Calculated properties

| crystal | space group | functional | ΔE<sub>f</sub> [eV/atom] |
|---|---|---|---|
| Al<sub>2</sub>ReW | P4mm, no. 99 | DFT-r2SCAN | -0.29 |